Simulation summary

- Li2 O2 Ta1 (P-3m1), +4.5% shear strain between [010] and [100]: DFT-PBEsol (remark: doubtful) electronic DOS in a window of about ±0.2 eV centered on the Fermi energy 0.147 states/eV per atom
- Ba1 Cl1 F1 (F-43m): PBE0 calculated electronic band gap 8.5 eV
- Ge3Si (R3m), -2% biaxial strain in the (10-10) plane: DFT-PBE unit cell dimension c 19.32 Å, crystallographic density D_x 4.578 g/cm³, mean nearest-neighbour (NN) spacing 2.416 Å, min. Ge–1NN distance 2.397 Å, maximum first-shell bond length around germanium 2.465 Å, strain along the (10-10) plane normal 0.959 %
- CsCl-type CsI: DFT-PBE static relative permittivity 9 [experimental value: static permittivity = 6.54 (290 K)]